Calculated properties

Mn6Se4TeS [Cm] by HSE06 -> largest local spin magnetic moment μ_spin 4.628 μB
Sr2MnI6 [#162] by r2SCAN+rVV10 -> largest local spin magnetic moment μ_spin 4.667 μB
CaMnF6 [#148], +1.5% biaxial strain in the (0001) plane by r2SCAN+rVV10 (remark: doubtful: it relaxed to a cell whose proportions differ from the given one's by over 8%) -> largest local spin magnetic moment μ_spin 2.568 μB, E_strain 0.590 meV atom⁻¹, mean in-plane stress σ∥ (positive = tensile) 0.537 GPa
RuAg4 [#166], on the lattice of RuPt4 by HISS (remark: doubtful) -> largest local spin magnetic moment μ_spin 1.508 μB